copper (#225), substitutional In-Pt pair (both on Cu sites), 108-site supercell, pair separation 4.41 Å, lattice-site separation 4.37 Å, 2 common host neighbors / PBEsol on rescaled r²SCAN geometries (remark: the same calculation in r2SCAN missed its lab check on indium's pairs in Cu and Ag) / binding energy (positive for attraction) 0.015 eV
aluminium (#225), Ti_Al–S_Al pair (with S off-center), 108-site supercell, pair separation 4.44 Å, lattice-site separation 4.88 Å, 2 common host neighbors, S coordinated by 5 Al / RPBE on rescaled r²SCAN geometries (remark: the same calculation in r2SCAN missed its lab check on indium's pairs in Cu and Ag; takes r2SCAN's k-mesh correction, which is too large for this functional; may include binding to the vacancy beside S; the interaction reaches far, so further shells and periodic images may matter) / binding energy (positive for attraction) 0.135 eV